DFT results

ReOs [Pmma]
functional: DFT (PBEsol)
longitudinal acoustic velocity (polycrystalline average): 5.891 km/s
vt (polycrystal): 3.393 km/s
elastic Debye temperature θD: 463.2 K

SnCaSr2Te2Se2 [P2/m]
functional: HSE06 hybrid DFT
remark: doubtful: it includes the strain energy of another functional's geometry
ΔE_mix vs. P2/m Sr2CaSnTe4 and P2/m Sr2CaSnSe4: 49.87 meV per atom

SnPt5 [C2/m]
functional: r2SCAN meta-GGA
a-axis lattice constant: 4.879 Å
lattice parameter b: 8.599 Å
unit cell dimension c: 4.823 Å
density: 18.96 g/cm3
mean nearest-neighbour (NN) spacing: 2.802 Å
average nearest-neighbor distance around Sn (CN = 12): 2.829 Å

InCdGaF6 [P312], +2.4% biaxial strain in the (0001) plane
functional: GW (G0W0@HSE06)
theoretical band-gap energy: 5.73 eV

Al5Mg [P-62m], same cell size and shape as MgGa5
functional: LDA (VWN)
remark: doubtful
DOS near EF (about ±0.2 eV): 0.427 states/eV per atom

In3NaSb2Te2 [P-4m2]
functional: r2SCAN meta-GGA
wavenumber of the lowest-lying optical phonon at the Brillouin zone centre (negative if imaginary): 28.18 cm⁻¹

Cu2La2SbP [P-6m2], same cell size and shape as La2Pt2SbP
functional: DFT (PBEsol)
DOS near EF (about ±0.2 eV): 0.911 states/eV per atom
direction-averaged Drude plasma frequency: 3.109 eV
ħω_p,ab: 3.419 eV
Drude ħω_p (c-axis component): 2.372 eV
product of resistivity and electron mean free path, averaged over directions: 15.62 10⁻¹⁶ Ω m²
product of resistivity and electron mean free path in the ab plane: 13.76 10⁻¹⁶ Ω m²

Tl2Li3Br5 [C2/m], biaxially strained by +1% in the (001) plane
functional: r2SCAN meta-GGA
wavenumber of the lowest-lying optical phonon at the Brillouin zone centre (negative if imaginary): 27.96 cm⁻¹
orientationally averaged electronic relative permittivity εr,∞: 3.656
n_avg (long-wavelength limit, mean over directions): 1.912